First-principles data

trigonal Zn2NCl (P3m1, #156), under biaxial strain of -1% in the (0001) plane
functional: PET-MAD-S 1.6+D3(BJ) (machine-learned potential)
softest optical mode frequency at q = 0 (negative if unstable): 77.80 cm-1

tetragonal CaPbTi2O6 (calcium lead titanium oxide) (P4mm, #99), +2.4% [110] uniaxial strain
functional: PET-OMAD-S (machine-learned potential)
strain energy per atom: 4.014 meV/atom
uniaxial stress σ (positive in tension): 4.616 GPa

monoclinic BaSb2 (barium antimonide) (C2/m, #12)
functional: DFT-PBE
remark: doubtful
N(E) within ~0.2 eV of E_F: 0.241 states/eV per atom

ScAlBN3 (P3m1), on the lattice of GaAlBN3
functional: DFT-r2SCAN
⟨d_NN⟩: 1.709 Å
⟨d⟩ from the Sc site to its 4 NNs: 1.961 Å